Simulation summary

## c-boron nitride, Ti(i), neutral
HSE06 hybrid DFT results
remark: from a small supercell, whose images affect the defect strongly
on-site IFC of Ti (softest axis): 46.3 eV/Å²
intermediate principal value of the onsite force-constant tensor Φii of the titanium atom: 46.3 eV/Å²
largest eigenvalue of the on-site force-constant matrix of Ti: 91.1 eV/Å²